DFT results

According to r²SCAN, the Y_Hf–Sc_Hf pair in monoclinic HfO2 (P21/c) (q = 0) has a Bader charge of O (one atom 1.4 Å from the defect's centre) of -1.37 e, a Bader charge of O (one atom 1.5 Å from the defect's centre) of -1.36 e, a Bader charge of O (one atom 2.3 Å from the defect's centre) of -0.71 e, a Bader charge of O (one atom 2.8 Å from the defect's centre) of -0.74 e, a Bader charge of O (one atom 2.9 Å from the defect's centre) of -1.36 e and a Bader charge of O (mean over 3 atoms 3.0 Å from the defect's centre) of -1.34 e.
According to r²SCAN, the H_i–Ta_Hf pair in ordered Hf0.5Zr0.5O2 (Pc) (polar orthorhombic phase, Hf and Zr in alternate (001) planes, charge -2, atom: O with 2 Zr at 2.16 to 2.29 Å, 1 Hf at 2.23 Å and 1 Ta at 2.27 Å, 2.3 Å from the defect) has a Bader charge of O (ground state) of -1.33 e and a change in the Bader charge of O (from the perfect crystal) of 0.01 e.
According to r2SCAN on r2SCAN+rVV10 geometries, a surface O atom (bonded to 2 Zr, and to O of the adsorbate; 0.1 Å above the adsorbate-free surface's top heavy atom) beside intact adsorbed O3 on bare (-111) surface of monoclinic ZrO2 (surface coverage 0.75 nm⁻²) (remark: less sure, as electrons probably drifted into a level that the hole pulls down) has a Bader charge of O (with the core hole, counting its charge) of -0.43 e.
According to r2SCAN on r2SCAN+rVV10 geometries, an O atom (in a molecule with no bond to the surface; bonded to C and Si; one of 4 alike) of intact adsorbed Si(OEt)4 on hydroxylated α-Al2O3(0001) slab carrying 15.3 bridging OH groups per square nanometer of surface (surface coverage 0.73 nm⁻²) has a Bader charge of O (ground state) of -1.39 e, a Bader charge of O (with the core hole, counting its charge) of -0.78 e, an adsorbate's gain of Bader electrons with the core hole (which overstates the charge transfer) of 0.05 and a range of the initial-state O 1s shifts over the like atoms (highest less lowest) of 0.32 eV.
At the r2SCAN on r2SCAN+rVV10 geometries level, a surface O atom (bonded to 2 Ti, and to Mg of the adsorbate; level with the adsorbate-free surface's top heavy atom; one of 2 alike) beside intact adsorbed MgCp2 on TiO2(101) (anatase, clean surface) (surface coverage 0.86 nm⁻²) (remark: partly dissociated, with a bond stretched by over 18%) shows a Bader charge of O (ground state) of -1.21 e, a Bader charge of O (with the core hole, counting its charge) of -0.78 e and a range of the initial-state O 1s shifts over the like atoms (highest less lowest) of 0.18 eV.
At the r2SCAN on r2SCAN+rVV10 geometries level, an O atom (bonded to As and Ga of the surface) of adsorbed atomic O on pristine In0.5Ga0.5As (110) facet (surface coverage 0.69 nm⁻²) (remark: the alloy is an ordered stand-in; a bond of the surface opens) shows a Bader charge of O (ground state) of -1.18 e, a Bader charge of O (with the core hole, counting its charge) of -0.75 e and an adsorbate's gain of Bader electrons with the core hole (which overstates the charge transfer) of 0.57.
At the r2SCAN on r2SCAN+rVV10 geometries level, an O atom (in C4H13N2O3Si; bonded to 2 O) of the adsorbed product of the step O-SiH(NMe2)2* + O3 → O-SiH(NMe2)(NMeCH2-OOOH)* (earlier: SiH(NMe2)3 binds at O-H and loses NMe2 as HNMe2) on α-cristobalite SiO2(101) slab with single (Q3) silanols at a coverage of 4.9 nm⁻² (surface coverage 0.61 nm⁻²) (remark: the product may have lower forms) shows a Bader charge of O (ground state) of -0.06 e.
At the r2SCAN on r2SCAN+rVV10 geometries level, an O atom (in C2F3O2; bonded to C, and to Cu of the surface) of reacted CF3COOH (split into C2F3O2 (on Cu) and H (on O)) on bare Cu2O(111) (coverage 0.81 per nm²) (remark: another termination may be more stable; the surface is metastable, as it has a lower form; includes a rearrangement of the slab; other products may be lower) shows a Bader charge of O (ground state) of -1.20 e, a Bader charge of O (with the core hole, counting its charge) of -0.71 e and an adsorbate's gain of Bader electrons with the core hole (which overstates the charge transfer) of 0.23.
According to r²SCAN, the Zr_Y–Ge_Y pair in cubic Y2O3 (charge state -2, Y site with 6 O neighbours at 2.25–2.33 Å and Y site with 6 O neighbours at 2.28 Å) has a Bader charge of O (one atom 1.5 Å from the defect's centre) of -1.36 e, a Bader charge of O (one atom 1.9 Å from the defect's centre) of -1.41 e, a Bader charge of O (mean over 3 atoms 2.9 Å from the defect's centre) of -1.44 e, a Bader charge of Y (mean over 2 atoms 2.9 Å from the defect's centre) of 2.21 e, a Bader charge of Y (one atom 3.2 Å from the defect's centre) of 2.15 e and a Bader charge of O (one atom 3.4 Å from the defect's centre) of -1.44 e.
At the r2SCAN on r2SCAN+rVV10 geometries level, a surface O atom (bonded to 3 Zn, and to Si of the adsorbate; 0.1 Å above the adsorbate-free surface's top heavy atom) beside the adsorbed product of the step SiH(NMe2)3 → SiH(NMe2)2* + NMe2* on bare wurtzite ZnO(10-10) surface (surface coverage 0.75 nm⁻²) (remark: the product may have lower forms) shows a Bader charge of O (ground state) of -1.50 e and a Bader charge of O (with the core hole, counting its charge) of -0.91 e.